Computed values

Crystal  Case  Method  Remark  Energy to split into adsorbed clusters of 3 and 2 atoms [eV]
5-atom Fe cluster on the β-Si3N4(10-10) surface terminated by 4.5 NH2 and 4.5 NH per nm²  lowest total energy among the structures sampled, no cluster-surface reaction  r2SCAN+rVV10  this method missed its lab check; rests on an intact structure that is metastable against reacting with the surface  3.70
5-atom palladium cluster adsorbed on the α-cristobalite SiO2(101) surface bearing 2.4 trimethylsiloxy and 2.4 OH groups per nm²  lowest total energy among the structures sampled, no cluster-surface reaction  r2SCAN+rVV10  this method missed its lab check; an atom lies within the surface; rests on an intact structure that is metastable against reacting with the surface  2.11